With r²SCAN, we obtain for an O atom (bonded to 3 In and 1 Zn; 3.03 Å from the defect) at interstitial H (charge -1; as H on metal; nearest metals Zn at 1.7 Å, In at 1.8 Å, Ga at 2.5 Å, Zn at 3.3 Å and Zn at 3.3 Å) in amorphous InGaZnO4 (cooled at 270 K/ps) (remark: such values missed their lab check; a learned potential made the glass; usually not the lowest form at this charge) a ¹⁷O QCC (C_Q) of 0.85 MHz and a quadrupolar asymmetry parameter η_Q of 0.85.
With ωB97M-V//r2SCAN+rVV10, we obtain for the reaction O-H* + ZrCl4 → O-ZrCl3* + HCl at a full inhibitor layer of (dimethylamino)trimethylsilane (bound by SiMe3(NMe2) + H* → SiC3H9* + C2H7N; 2.8 per nm²) on amorphous SiO2 with 4.1 OH per nm² (1.45 nm² cell) (remark: not checked against measurements; one patch of a glass that a learned potential made; the slab has a lower form) an energy of the transition state with respect to the separated reactants of 0.42 eV, an activation barrier from the adsorbed state of 1.07 eV, a transition-state energy difference between the inhibited and uninhibited surfaces (inhibited − uninhibited, each at its best site) of 1.11 eV, a ΔE_r for forming the adsorbed products from the non-interacting reactants of 0.11 eV and a reaction energy to the fully separated products, referenced to the separated reactants of -0.07 eV.